DFT results

1. Pnma GdAlO3(100) on Ia-3 Lu2O3(110): r²SCAN+rVV10 with HSE06 band edges (remark: 4f levels left out) ΔEv (GdAlO₃ relative to Lu₂O₃) -0.685 eV, ΔEc (GdAlO₃ relative to Lu₂O₃) 0.436 eV
2. Fm-3m CaSe(100) on P4mm BaTiO3(110): r²SCAN+rVV10 with HSE06 band edges ΔEv (CaSe relative to BaTiO₃) 2.45 eV, ΔEc (CaSe relative to BaTiO₃) 2.01 eV
3. R3m GeTe(11-20) on I-42d AgAlTe2(101): r²SCAN+rVV10 with HSE06 band edges ΔEv (GeTe relative to AgAlTe₂) 0.633 eV, ΔEc (GeTe relative to AgAlTe₂) -0.624 eV
4. Cu₂ZnSiTe₄(001) with a SrTiO₃(100) overlayer: r²SCAN+rVV10 with HSE06 band edges ΔEv (SrTiO₃ relative to Cu₂ZnSiTe₄) -2.00 eV, ΔEc (SrTiO₃ relative to Cu₂ZnSiTe₄) 0.455 eV
5. RbLaO₂(10-14) with a BaO(100) overlayer: r²SCAN+rVV10 with HSE06 band edges ΔEv (BaO relative to RbLaO₂) 0.614 eV, ΔEc (BaO relative to RbLaO₂) -0.905 eV
6. SrSe(100) with a ZnTe(110) overlayer: r²SCAN+rVV10 with HSE06 band edges ΔEv (ZnTe relative to SrSe) 0.508 eV, ΔEc (ZnTe relative to SrSe) -0.398 eV
7. Ca₄As₂O(001) with a CaTe(100) overlayer: r²SCAN+rVV10 with HSE06 band edges ΔEv (CaTe relative to Ca₄As₂O) -0.0251 eV, ΔEc (CaTe relative to Ca₄As₂O) 0.139 eV
8. PdS₂(001) with an InN(10-10) overlayer, coincidence cell 2: r²SCAN+rVV10 with HSE06 band edges ΔEv (InN relative to PdS₂) -0.912 eV, ΔEc (InN relative to PdS₂) -1.13 eV